Calculations on FePtPd3Cu3 [Pmm2] with DFT-r2SCAN yield a volume of 13.6 Å³/atom.
Calculations on Hf2Zr2C3O [R-3m, no. 166] with MACE-MPA-0 (machine-learned potential) yield a volume of 12.6 Å³/atom.
With SevenNet-l3i5 (machine-learned potential), we obtain for NiMo5 [Cmmm, no. 65] a volume of 15.2 Å³/atom.
With MACE-MPA-0+D3(BJ) (machine-learned potential), we obtain for Na3VTe4 [R3m, no. 160] (under 1.5 GPa) a volume of 27.1 Å³/atom.